Computed values

At the r2SCAN level, AcGaSi(11-22) (space group P-6m2) shows a work function of 3.30 eV.